rutile SnO$_2$, Sb-Zn pair (Sb$_\text{Sn}$–Zn$_\text{Sn}$), charge 0, spin 1/2, about Cs symmetry, nucleus: Sn with 6 O at 1.99 to 2.16 Å, 2.16 Å from the atom with the most spin | PBEsol on HSE06 geometries | site spin magnetisation (Voronoi-cell integration): -0.006 electrons
C-doped tetragonal (P42/nmc) HfO$_2$ with C on 1.56% of anion sites and charge-compensating O vacancies on 1.56% of O sites, Hf$_{32}$CO$_{62}$ supercell, cell shape and volume relaxed to zero stress | r2SCAN (remark: the same calculation in r2SCAN+rVV10 missed its lab check; the tetragonal cell is distorted, and is tetragonal only on average; the cell is held, and may deform if free; functionals disagree widely) | mean static k value at fixed strain: 33.4 | smallest eigenvalue of the static ε$_r$ tensor at zero strain change: 19.8 | intermediate principal clamped static permittivity ε^S: 33.7 | maximum principal value of the clamped static dielectric tensor (constant strain): 46.7